Calculated properties

Compound, Case, Theory, Remark, A_iso(⁶⁷Zn) [MHz], Smallest-magnitude ⁶⁷Zn A-tensor principal component [MHz], Principal ⁶⁷Zn HFCC (middle in magnitude) [MHz], ⁶⁷Zn hyperfine principal value (largest in magnitude) [MHz]
amorphous InGaZnO_x (In/Ga/Zn molar ratio 5/1/3), "Zn atom (neighbours O at 1.94, 2.01 and 2.14 Å; nearest metal Ga at 2.87 Å; 2.02 Å from the defect) with the most spin in its sphere at an O vacancy (charge +1; the missing O was bonded to 2 In and 2 Zn; nearest metals Zn at 2.0 Å, Zn at 2.0 Å, In at 2.5 Å, In at 2.7 Å and Zn at 2.8 Å)", HSE06 on r2SCAN geometries, not checked against measurements; a learned potential made the glass; it may ionize in a larger cell; the isotropic part lacks core polarization; this form is never the stable one in HSE06, 365, 356, 357, 381
amorphous InGaZnO_x (In/Ga/Zn molar ratio 1/3/6), "Zn atom (neighbours O at 1.84, 1.89 and 1.91 Å; nearest metal Zn at 2.97 Å; 4.65 Å from the defect) at an O vacancy (charge +1; the missing O was bonded to 1 Ga and 3 Zn; nearest metals Zn at 1.8 Å, Ga at 1.8 Å, Zn at 2.4 Å, Zn at 2.7 Å and Zn at 3.3 Å)", r²SCAN, not checked against measurements; a learned potential made the glass; the isotropic part lacks core polarization; this form is never the stable one in HSE06, 14.9, 13.6, 14.8, 16.4
amorphous Ga-Zn-O with Ga:Zn = 1:1, "Zn atom (neighbours O at 1.86, 1.92 and 1.96 Å; H at 1.77 Å; nearest metal Zn at 3.06 Å; 1.77 Å from the defect) at interstitial H (charge 0; as H on metal; nearest metals Zn at 1.8 Å, Zn at 1.9 Å, Zn at 3.0 Å, Ga at 3.2 Å and Zn at 3.3 Å)", LAK on r2SCAN geometries, a learned potential made the glass; the structure isn't a minimum in HSE06; the isotropic part lacks core polarization; this form is never the stable one in HSE06, -40.5, -18.4, -46.7, -56.3
melt-quenched amorphous InGaZnO4 (quench rate 3 K/ps), "Zn atom (neighbours O at 1.91, 1.95 and 1.98 Å; nearest metal In at 2.95 Å; 2.08 Å from the defect) at an O vacancy (charge +1; the missing O was bonded to 1 Ga and 3 Zn; nearest metals Ga at 1.8 Å, Zn at 2.1 Å, Zn at 2.9 Å, Zn at 3.1 Å and Ga at 3.3 Å)", r²SCAN, not checked against measurements; a learned potential made the glass; it may ionize in a larger cell; the isotropic part lacks core polarization; this form is never the stable one in HSE06, 42.4, 38.7, 41.4, 47.3
amorphous In-Zn-O with In:Zn = 2:1, "Zn atom (neighbours O at 1.94, 2.01, 2.02 and 2.07 Å; H at 1.72 Å; nearest metal Zn at 2.99 Å; 1.72 Å from the defect) at interstitial H (charge 0; as H on metal; nearest metals Zn at 1.7 Å, Zn at 2.4 Å, In at 2.8 Å, In at 3.1 Å and Zn at 3.2 Å)", HSE06 on r2SCAN geometries, a learned potential made the glass; the structure isn't a minimum in HSE06; the isotropic part lacks core polarization; this form is never the stable one in HSE06, -23.5, -4.9, -27.7, -38.0
amorphous Ga-Zn-O with Ga:Zn = 1:5, "Zn atom (neighbours O at 1.94, 1.94 and 2.00 Å; nearest metal Ga at 2.96 Å; 1.93 Å from the defect) at an O vacancy (charge +1; the missing O was bonded to 1 Ga and 2 Zn; nearest metals Ga at 1.8 Å, Zn at 1.9 Å, Zn at 2.6 Å, Zn at 2.8 Å and Zn at 2.9 Å)", r²SCAN, not checked against measurements; a learned potential made the glass; the isotropic part lacks core polarization; this form is never the stable one in HSE06, 73.3, 64.9, 68.4, 86.5
amorphous InGaZnO_x (In/Ga/Zn molar ratio 1/3/2), "Zn atom (neighbours O at 1.93, 1.96 and 1.98 Å; nearest metal Ga at 2.91 Å; 2.03 Å from the defect) at an O vacancy (charge +1; the missing O was bonded to 2 Ga and 1 Zn; nearest metals Ga at 1.9 Å, Zn at 2.0 Å, Ga at 2.2 Å, Ga at 3.7 Å and Zn at 3.9 Å)", r²SCAN, not checked against measurements; a learned potential made the glass; the isotropic part lacks core polarization; this form is never the stable one in HSE06, 120, 113, 116, 131
amorphous InGaZnO_x (In/Ga/Zn molar ratio 1/1/4), "Zn atom (neighbours O at 1.97, 2.01, 2.03 and 2.12 Å; nearest metal Zn at 2.90 Å; 2.29 Å from the defect) at an O vacancy (charge +1; the missing O was bonded to 2 In and 2 Zn; nearest metals In at 1.7 Å, Zn at 2.0 Å, Zn at 2.3 Å, Ga at 3.0 Å and In at 3.1 Å)", r²SCAN, not checked against measurements; a learned potential made the glass; the isotropic part lacks core polarization; this form is never the stable one in HSE06, 40.9, 37.7, 39.8, 45.3
amorphous InGaZnO_x (In/Ga/Zn molar ratio 1/1/2), "Zn atom (neighbours O at 1.85, 1.86 and 2.02 Å; nearest metal In at 3.05 Å; 2.39 Å from the defect) at an O vacancy (charge +1; the missing O was bonded to 1 In, 1 Ga and 2 Zn; nearest metals In at 1.8 Å, Zn at 2.4 Å, Zn at 2.4 Å, Ga at 2.7 Å and Zn at 3.4 Å)", LAK on r2SCAN geometries, not checked against measurements; a learned potential made the glass; the isotropic part lacks core polarization; this form is never the stable one in HSE06, -14.3, -5.7, -14.9, -22.2
amorphous In-Zn-O with In:Zn = 1:5, "Zn atom (neighbours O at 1.97, 2.02, 2.02 and 2.22 Å; H at 1.67 Å; nearest metal Zn at 2.86 Å; 1.67 Å from the defect) at interstitial H (charge 0; as H on metal; nearest metals Zn at 1.7 Å, Zn at 1.7 Å, Zn at 2.6 Å, Zn at 2.8 Å and Zn at 2.9 Å)", r²SCAN, a learned potential made the glass; the isotropic part lacks core polarization; this form is never the stable one in HSE06, -38.6, -24.1, -34.2, -57.3
amorphous In-Zn-O with In:Zn = 1:1, "Zn atom (neighbours O at 1.97, 1.99, 2.13 and 2.17 Å; H at 1.76 Å; nearest metal Zn at 2.92 Å; 1.76 Å from the defect) at interstitial H (charge 0; as H on metal; nearest metals Zn at 1.7 Å, Zn at 1.8 Å, In at 3.0 Å, In at 3.1 Å and Zn at 3.2 Å)", LAK on r2SCAN geometries, a learned potential made the glass; the structure isn't a minimum in HSE06; the isotropic part lacks core polarization; this form is never the stable one in HSE06, -25.6, -7.7, -27.4, -41.5
amorphous Ga-Zn-O with Ga:Zn = 1:2, "Zn atom (neighbours O at 1.88, 1.92 and 2.05 Å; nearest metal Zn at 2.66 Å; 2.2 Å from the defect) at an O vacancy (charge +1; the missing O was bonded to 1 Ga and 2 Zn; nearest metals Ga at 1.9 Å, Zn at 2.2 Å, Zn at 2.3 Å, Zn at 3.3 Å and Zn at 3.4 Å)", LAK on r2SCAN geometries, not checked against measurements; a learned potential made the glass; the isotropic part lacks core polarization; this form is never the stable one in HSE06, 12.7, 8.8, 11.6, 17.7